| Compound | Case | Method | Remark | Result |
|---|---|---|---|---|
| OH-terminated amorphous InGaZnO4 (6.9 OH nm⁻²) | surface Ga atom (bonded to 3 O, and to O of the adsorbate; 1.3 Å below the adsorbate-free surface's top heavy atom) beside reacted hexafluoroacetylacetone (enol) (split into C5HF6O2 (on Ga) and H (on O)), coverage 0.86 per nm² | PBEsol ΔSCF on r²SCAN+rVV10 geometries | its lab check passed, but had no case like this; one small patch, and a learned potential made the glass; the surface is metastable, as it has a lower form; its calibration, in a metal, may not carry over; other products may be lower | core-level Ga 2p3/2 binding energy (from the vacuum level of the adsorbate-free surface, calibrated to one measured line) 1122.37 eV |
| GaN(0001), with NH2 on three in four of the top Ga atoms and NH3 on the rest | surface Ga atom (bonded to 4 N; 1.9 Å below the surface's top heavy atom; one of 12 alike) | HSE06 ΔSCF on r²SCAN+rVV10 geometries | its lab check passed, but had no case like this; the slab has an unscreened polarization field; its calibration, in a metal, may not carry over | core-level Ga 2p3/2 binding energy (from the vacuum level, calibrated to one measured line) 1120.90 eV |